Calculated properties

gallium zinc oxide (amorphous, 2 Ga per 1 Zn), O atom (bonded to 3 Ga; 3.09 Å from the defect) at interstitial H (charge +1; as a hydroxyl; nearest metals Ga at 2.4 Å, Zn at 2.5 Å, Ga at 2.6 Å, Ga at 3.0 Å and Ga at 3.1 Å) by LAK on r²SCAN geometries (remark: such values missed their lab check; a learned potential made the glass) => ¹⁷O QCC (C_Q) 3.81 MHz
the aqueous conversion of [MoO(H2PO4)(OH)2(H2O)2] (distorted octahedral, doublet, ligand bound by 1 phosphoryl O, protonated at phosphoryl O ×2) to [MoO(H2PO4)(OH)2(H2O)] (square pyramidal, doublet, ligand bound by 1 phosphoryl O, protonated at phosphoryl O ×2), balanced by liquid water; ligand, in any protonation state: phosphate by ωB97M-V/SMD//B3LYP-D4 with no outer waters (remark: not checked against measurements) => change in standard Gibbs free energy at 25 °C 4.4 kJ/mol